Within DFT (r2SCAN), an O atom (bonded to 1 In and 2 Ga; 2.96 Å from the defect) at an O vacancy holding one H (charge +1; as H on metal; the missing O was bonded to 1 In and 3 Ga; nearest metals Ga at 1.9 Å, Ga at 1.9 Å, Ga at 2.2 Å, In at 2.3 Å and Ga at 3.4 Å) in amorphous In-Ga mixed oxide with a molar In-to-Ga ratio of 1:2 (remark: such values missed their lab check; a learned potential made the glass; the sign means little, as η is near 1) is found to have a ¹⁷O QCC (C_Q) of 4.57 MHz and a quadrupolar asymmetry parameter η_Q of 0.90.

Within HSE06//r²SCAN+rVV10, initially bare diamond(100), with symmetric dimers (2×1), after adsorbing 15.8 HF per nm² (periodic surface cell, 1.01 nm² in area) (remark: r2SCAN+rVV10 missed its lab check on level shifts; r2SCAN+rVV10's magnetism here may be an artefact) is found to have a vacuum potential energy step change from the unmodified surface, relative to the deep-slab potential of 0.21 eV.

Si on Hf's site near the interface of Hf0.5Zr0.5O2/SiO2 on Si(001) (0.8 Å into the amorphous SiO2 from interface 2, the first interface of SiO2 with Hf0.5Zr0.5O2, at a site bonded to 5 O) was studied in hybrid DFT (HSE06) (remark: one site in one model; a metastable level; this method missed its lab check; includes rebonding), where its ΔQ (-1/-2) equals 12.9 amu^½ Å.

Within hybrid DFT (HSE06), Li incorporated on the Ga sublattice adjacent to N incorporated on the O sublattice in monoclinic Ga2O3 (charge 0, spin 1/2, on the O site with 3 Ga at a mean 1.91 Å and the Ga site with 6 O at a mean 2.00 Å, about C1 symmetry, nucleus: Ga with 4 O at 1.80 to 1.96 Å, 2.78 Å from the atom with the most spin) (remark: the isotropic part lacks core polarization) is found to have an A_iso(⁶⁹Ga) of -11.3 MHz and a dipolar hyperfine coupling T(⁶⁹Ga) (A∥ = A_iso + 2T) of 1.03 MHz.